DFT results

| compound | space group | method | result |
|---|---|---|---|
| BaMn2Sn2 | I4/mmm, No. 139 | DFT (r2SCAN) | ⟨V_Bader⟩(Ba) 27.9 Å³; ⟨V_Bader⟩(Mn) 18.4 Å³; ⟨V_Bader⟩(Sn) 34.1 Å³ |
| LaMgAuTe3 | P21/m | r2SCAN+rVV10 | ⟨V_Bader⟩(La) 23.1 Å³; ⟨V_Bader⟩(Mg) 6.8 Å³; ⟨V_Bader⟩(Au) 22.5 Å³; ⟨V_Bader⟩(Te) 39.6 Å³ |
| Ru5Ta3 | Cmmm, No. 65 | DFT (r2SCAN) | ⟨V_Bader⟩(Ta) 12.7 Å³; ⟨V_Bader⟩(Ru) 16.6 Å³ |
| C2CrLaMn | I-4m2, No. 119 | DFT (r2SCAN) | ⟨V_Bader⟩(La) 20.2 Å³; ⟨V_Bader⟩(Cr) 9.2 Å³; ⟨V_Bader⟩(Mn) 9.8 Å³; ⟨V_Bader⟩(C) 13.3 Å³ |